Simulation summary

- PtGeTe (P213): HSE06 with spin-orbit coupling where it matters, at 300 K electron density-of-states effective mass (HSE06) 1.49 m₀
- rhombohedral alite (tricalcium silicate): DFT-r2SCAN shear modulus of elasticity 54 GPa, Young's modulus 139 GPa; vs experiment: Ca3SiO5 (phase not stated): Young's modulus 135 GPa
- MgTi3N4 (Cmmm): DFT-r2SCAN D_calc 4.84 g/cm³, ΔE vs. competing phases -3 meV per atom, total density of states (TDOS) at E_F 0.31 per eV per atom
- rock-salt TaC (Fm-3m): the Boltzmann equation for a metal (r2SCAN, scaled by Ziman's formula, with PBEsol's spin-orbit correction) r2SCAN Ziman electron-phonon resistivity at 77 K, SOC-corrected where applicable 3.29 μΩ·cm
- Mg₂OTe (Pmmn): DFT-HSE06 ΔH_f -1.78 eV atom⁻¹
- Y₂NiGe (P2₁/m): DFT-r2SCAN atomic volume 21.7 Å^3/atom
- Hf₃MnCo₈ (R3m): r2SCAN, with independent particles optical constant k of the film at 193 nm 2.16, Re(ñ) of the film at 193 nm 1.38, absorber thickness for OD = 3 at λ = 193 nm 51 nm
- HgTeO₄ (C2/c): r2SCAN with the gap of HSE06, with independent particles highest principal refractive index n_max (λ → ∞) 1.94, E_0 (Wemple-DiDomenico model) 8.5 eV
- CN (Pnnm): Slack's formula on r2SCAN's elastic constants Slack-model lattice thermal conductivity κ_L at room temperature 320.3 W m-1 K-1
- YSc2S3 (P-3m1): DFT-r2SCAN shear modulus of elasticity 55 GPa, Young's modulus 141 GPa
- Ag5Al6 (C2/m), spin-orbit: if heavy: linear response in r2SCAN dimensionless e-ph coupling constant 0.42
- LiPtGe (P6₃/mmc): r2SCAN, for the best-conducting or the mean polarisation (remark: above a zero of ε1 at 4.34 eV that is too damped to count) lowest plasmon energy (best-conducting or mean polarization) 17.85 eV
- La₂Y₂O (P4/mmm): r2SCAN, for the best-conducting or the mean polarisation (remark: above a zero of ε1 at 6.79 eV that is too damped to count) lowest plasmon energy (best-conducting or mean polarization) 9.17 eV
- β-NaFeO2-type magnesium silicon nitride(210) surface: DFT-r2SCAN surface energy per unit area 2.25 J/m^2
- TeSe4 (Cc): DD-r2SCANH with spin-orbit coupling calculated energy band gap 1.00 eV; vs experiment: TeSe4 (amorphous): optical gap 1.48 eV (film, 298 K, Tauc plot)
- ZB gallium arsenide: Boltzmann equation in r2SCAN r2SCAN BTE coherent share of κ_lat at room temperature 0.28 %, lattice thermal conductivity anisotropy ratio κ_max/κ_min at room temperature (BTE, r2SCAN) 1.00, lowest directional κ_L at room temperature (r2SCAN, phonon BTE) 44.31 W m-1 K-1, mean phonon Γ/ω at room temperature (r2SCAN BTE) 0.47 %, directionally averaged lattice contribution to the thermal conductivity at room temperature (DFT, r2SCAN) 44.3 W m-1 K-1; vs experiment: thermal conductivity 46 W/(m K) (typical value)
- MgZnSi₂As₄ (I4̄): DFT-HSE06 ΔH_f -0.32 eV atom⁻¹
- Au₂O(SeO₃)₂ (Pba2): rev-vdW-DF2 net spin moment 0.00 μ_B/atom
- BiScS₃ (Pnma): DFT-r2SCAN optical dielectric constant 8.11, lowest optical phonon frequency at Γ 30 cm⁻¹, top of the phonon spectrum at Γ with the LO–TO correction applied 364 cm⁻¹, mean polar phonon frequency 77 cm⁻¹
- SrZn2O3 (Immm): DFT-r2SCAN Fröhlich α_e 1.67, binding energy of the large electron polaron 96.5 meV, electron large-polaron effective mass 0.414 m₀, Fröhlich hole–LO-phonon coupling constant α 3.90, hole Fröhlich polaron binding energy E_pol 231.8 meV, mean longitudinal optical phonon energy ħω_LO 57 meV
- Mg2IrCu3 (R-3m), (21-31) surface: DFT-r2SCAN surface energy per unit area 1.59 J/m^2
- pentatungsten trisilicide(211) surface (I4/mcm): DFT-r2SCAN surface energy per unit area 2.45 J/m^2
- BaZrTeO6 (P-31c): DFT-HSE06 calculated energy band gap 4.71 eV
- Ti₃Ag₂ (I4/mmm): DFT-r2SCAN compression modulus 118 GPa